DFT results

crystal  space group  method  states at the Fermi level [per eV per atom]
LuNiO₃  Imma, No. 74  r2SCAN+U  0.10
LaSi₃  Cmcm, No. 63  r²SCAN  0.36
Rb₂U₂NpS₆  C2/m, No. 12  r2SCAN+rVV10  0.14
FeAgAl2  P4/mmm  r²SCAN  0.30
Pr₂Al₃Ge₄  Cmce, No. 64  r²SCAN  0.24
TiPt₇  I4/mmm, No. 139  r²SCAN  0.86
Sc₁₀RuPd₃  P6₃/mmc, No. 194  r²SCAN  1.13
Cu₅P  Cmmm, No. 65  r²SCAN  0.31
Th₇Rh₃  P6₃mc, No. 186  r²SCAN  1.04
Mg2Rh3Zn  Cmmm  r²SCAN  0.48
VRh₆Ga₅  Cmmm, No. 65  r²SCAN  0.32
Cs2CdF5  P4/mmm  r²SCAN  0.34
WSi  P2₁3, No. 198  r²SCAN  0.52
YScAu  Pnma, No. 62  r²SCAN  0.61
Y₆Ge₂AsSe₃  C2/m, No. 12  r2SCAN+rVV10  0.17
CaY3Pd4  P4/mmm  r²SCAN  0.53
CaRuPtGe2  I-4m2  r²SCAN  0.28
CaPtBi  P6₃mc, No. 186  r²SCAN  0.71
PdPt₃Cu₆  P2₁/m, No. 11  r²SCAN  0.43
TaSn2  I4/mcm  r²SCAN  0.59
ScRh₂Ge  P4/mmm, No. 123  r²SCAN  0.35
Y₂Zn₅Ga  Cmcm, No. 63  r²SCAN  0.45
Pt6Si5  P21/m  r²SCAN  0.12
Na₂PaPuSe₄  P2/m, No. 10  r2SCAN+rVV10  0.41